Simulation summary

## orthorhombic Ti3Zn2Ga (space group Cmmm), wavelength: 555, thickness: 200
DFT (PBEsol) results
b* (yellowness/blueness): -1
C* value in CIELAB colour space: 1
flat-surface solar absorptance: 43 %
visible light transmittance of a film 200 nm thick: 0.00 %
width of the energy window where the principal components of Re ε differ in sign: 0.00 eV
variation of reflectance R with polarisation at 555 nm: 4 points

## rhombohedral HoTaC2 (space group R-3m), wavelength: 633, thickness: 10
DFT (PBEsol) results
b* (yellowness/blueness): 5
C* value in CIELAB colour space: 5
flat-surface solar absorptance: 48 %
visible light transmittance of a film 10 nm thick: 26 %
width of the energy window where the principal components of Re ε differ in sign: 0.00 eV
variation of reflectance R with polarisation at 633 nm: 3 points